Calculated properties

YAlSi in I41md, tetragonal, neutral silicon antisite on the aluminum site, 30-atom cell by DFT (PBEsol) -> density of states within about 0.4 eV of the Fermi energy 0.313 states/eV per atom
NbF4 in I4/mmm, tetragonal, 2D slab, 3 layers by rVV10 -> cleavage energy E_cl 0.45 J m-2
LuSc5Hf2N8 in Immm by PET-OMat-S (machine-learned potential) -> G_Hill 160.4 GPa, Hill Young's modulus E_H 383.0 GPa, largest normal-mode wavenumber at the simulation cell's Brillouin-zone center 648.4 1/cm, enthalpy of mixing ΔH_mix from the Cmmm end members Sc3HfN4 and Lu3HfN4 2.426 meV atom⁻¹, VRH Poisson's ratio 0.194, polycrystalline P-wave velocity 7.420 km/s
Ba3HfSn2O9 in P-3m1, trigonal, strontium-for-barium substitution (site 2 of 2), 1 in 9 by GW (G0W0 from PBE) -> computed largest energy gap near the Fermi level 4.190 eV, computed occupied-unoccupied gap 4.190 eV
SrMg6Au4 in P-6m2, hexagonal, neutral magnesium antisite on the gold site (9-fold site), 33-atom cell, from the pure elements by DFT (PBEsol) -> formation energy 2.49 eV
NbSe2Br2 in C2/m, monoclinic, 2D slab, 2 layers by HISS+SOC -> electron affinity (EA) 3.77 eV
Ga2S2Te in I41md, tetragonal, manganese-for-gallium substitution, 1 in 12 by r2SCAN meta-GGA -> substitution energy 0.53 eV
Zn2BiSbO6 in R-3, rhombohedral, neutral zinc vacancy, 40-atom cell, from the pure elements by PET-OMAD-S (machine-learned potential) -> formation energy 4.28 eV
VW2CN2 in P-6m2, hexagonal by DFT (PBEsol) -> min. optical phonon freq. at Γ (imag. as negative) 146.8 1/cm
MgSc2SnO6 in P-3m1, trigonal, (10-10) surface plane, 5.8 Å film by DFT (PBEsol) -> computed VBM–CBM gap 1.54 eV
CrCo3 in P4/mmm, tetragonal, neutral cobalt antisite on the chromium site, 32-atom cell by r2SCAN meta-GGA (remark: doubtful) -> average outward displacement of the defect's nearest neighbors 0.024 angstrom, maximum host-atom displacement 0.065 angstrom
BaSr3Si8 in P-3m1, trigonal by HSE06 hybrid DFT (remark: doubtful: it includes the strain energy of another functional's geometry) -> ΔE_f -0.37 eV per atom
BiSeI in P21/m, monoclinic by HSE06+D3 -> computed VBM–CBM gap 1.92 eV [measured: BiSeI (SbSI type, Pnma): band gap 1.32 eV]
Be2CdZn2Se5 in R3m by DFT-LDA -> computed largest energy gap near the Fermi level 1.218 eV, computed occupied-unoccupied gap 1.218 eV
ZrTe2 in P63mc, hexagonal, 2D slab, 2 layers by HSE12s -> density of states within about 0.2 eV of the Fermi energy 0.168 states/eV per atom
MgC2 in P42/mnm, tetragonal, (100) surface plane, 11.8 Å film by r2SCAN meta-GGA -> electron affinity (EA) 4.08 eV
NbSe2Cl2 in P-1, triclinic, 2D slab, 1 layer by r²SCAN+D3(BJ) -> m_e* 1.38 m_0
Ta2Nb2CN in P3m1, trigonal by PET-MAD-S 1.6 (machine-learned potential) -> G_Hill 75.51 GPa, Hill Young's modulus E_H 204.0 GPa, elastic stiffness coefficient c11 372.4 GPa, elastic stiffness coefficient c12 133.7 GPa, elastic stiffness coefficient c13 164.5 GPa, elastic stiffness coefficient c33 388.5 GPa
TaSn2S4Se2 in C2/m, sheet, 1 layer by rVV10 -> cleavage energy E_cl 0.37 J m-2
Nb2Sn in I4/mmm, tetragonal, (001) surface plane, 18.1 Å film by DFT-LDA -> density of states within about 0.2 eV of the Fermi energy 0.870 states/eV per atom
Ba4SrZn5 in P4/mmm, tetragonal, (110) surface plane, 8.4 Å film by HSE06 hybrid DFT (remark: doubtful: it includes the strain energy of another functional's geometry) -> E_surf 0.46 J m-2
Ta4FePt in P4/mcc, tetragonal by EAM (force field) -> bulk modulus K 161 GPa
CaF2-type NiSi2 by optPBE-vdW -> density of states within about 0.2 eV of the Fermi energy 0.292 states/eV per atom, mean magnitude of the group velocity on the Fermi surface 6.803 10⁵ m/s
Ru3Rh4Co7 in P3m1, trigonal by MACE-MPA-0 (machine-learned potential) -> bulk modulus K 241 GPa